Computed values

Compound, System, Functional, Remark, Result
an O dangling bond (backed by one Si) with added CH3 near the interface of SiO2 on Si(001) (model 2), 3.8 Å into the amorphous SiO2 from interface 2, hybrid DFT (HSE06), "one site in one model; the site was built around H, so may be tight; a lower structure may be missing; not checked against measurements", "BE relative to a free CH3 radical (positive = bound), charge state 0 initial and final 3.44 eV"
O dangling bond (backed by one Si) with added CH3 near the interface of SiO2 on Si0.75Ge0.25(001) strained to Si, 5.4 Å into the amorphous SiO2 from interface 1, DFT (r2SCAN), "one site in one model; the site was built around H, so may be tight; a lower structure may be missing; not checked against measurements", "binding energy (positive if bound) relative to a free CH3 radical, Fermi level at the VBM of Si0.75Ge0.25 3.33 eV; CH3-radical binding energy, positive if bound, Fermi level at the gap center of Si0.75Ge0.25 3.05 eV; E_bind (> 0 for bound) with respect to free CH3•, EF at CBM(Si0.75Ge0.25) 2.76 eV"